Simulation summary

Crystal	Symmetry	System	Method	Result
Th2Tl	I4/mcm	(110) surface, ending in Th over 2 Tl	r2SCAN	work function Φ 3.1 eV
Gd5Y3O12	I212121	(101) surface, ending in GdO2 over O, from the bulk band edges	r2SCAN	conduction band minimum below the vacuum level 0.9 eV
Au1 Bi1 Cl4	C2/c	-	r2SCAN+rVV10	calculated single-layer band gap 3.24 eV; calculated lowest single-layer direct bandgap 3.29 eV; calculated monolayer band gap with spin-orbit coupling 2.13 eV
C3 V2 Zr2	C2/m	paired V-on-Zr and Zr-on-V antisites, charge: 0	r2SCAN	E_f (close antisite pair) 2.05 eV
Sn0.743Ba0.257Te	Fm-3m	substitutionally disordered alloy	r2SCAN+rVV10	mixing enthalpy ΔH_mix 49.3 meV per atom; mixing enthalpy interaction parameter 0.516 eV per shared site; crystal density 5.94 g/cc; unit-cell volume increase over the Vegard value 2.0 %
Ba5 O6 Sr1	C2/m	(010)-oriented surface, Ba2O2-terminated, with BaSrO2 beneath, from the bulk band edges	HSE06	ionization potential (IP) 3.4 eV
zinc selenite	Pnma	substitutional Cl on the O site (Cl_O), site 8d at 0.19 0.08 0.37	r2SCAN with HSE06 band edges	0–0 transition energy for hole capture starting from charge state 0 3.02 eV; Franck-Condon shift d_FC for capture of a hole by a center of charge 0 1.15 eV; avg. phonon energy (h⁺ capture at q = 0) 49 meV; Huang–Rhys factor (lower bound) for hole capture in the 0 charge state 23.3; classical barrier for nonradiative hole capture in charge state 0 0.76 eV; emission peak energy for radiative hole capture in charge state 0 1.87 eV
fischesserite (Ag3AuSe2)	-	substitutional As on the Se site (As_Se), in the growth that favours it most	r2SCAN with HSE06 band edges	formation energy (E_F = E_g/2) 0.88 eV